DFT results

At the DFT-r2SCAN level, Si<sub>Ga</sub> in In<sub>3</sub>GaAl<sub>4</sub>P<sub>8</sub> (indium gallium aluminum phosphide) (P3m1) (1 in every 4 substituted) (remark: doubtful: the moment doesn't fit the electron count, so bands are partly filled on this k-mesh) shows a total spin moment m<sub>s</sub> of the cell of 0.778 Bohr magnetons and a largest on-site spin moment of 0.089 Bohr magnetons.
According to DFT-r2SCAN, V<sub>Ti</sub> (q = 0) (14-fold site) in Ti<sub>4</sub>ZnN<sub>2</sub> (titanium zinc nitride) (Cmcm) (42-atom simulation cell) has a displacement d<sub>max</sub> of the most displaced host atom of 0.267 Å.